Calculated properties

Compound & Case & Functional & Remark & IR intensity per cell with the field normal to the surface [km/mol] \\
\hline
bare α-quartz SiO2(0001), closed by siloxane bridges & band of the antisymmetric N-C stretch of CH3 bonded to N (mixed with the rock of CH3 bonded to N; one mode per cell) at the reacting site after the step SiMe3(NMe2) → SiMe3* + NMe2*, 1.4 nm² cell & PBEsol & not checked against measurements; the product may have lower forms & 0.1 \\